[r2SCAN+rVV10 on rev-vdW-DF2 geometries] Cu(111) (clean surface), ordered monolayer of the alcohol C4H10O (R-OH → RO* + ½ H2, R = butyl), 5.21 molecules per nm², 2 per cell (remark: not checked against measurements): reaction energy per molecule relative to the uncoated surface and gas-phase molecules (negative = favorable) = -0.61 eV, Φ_bare = 4.95 eV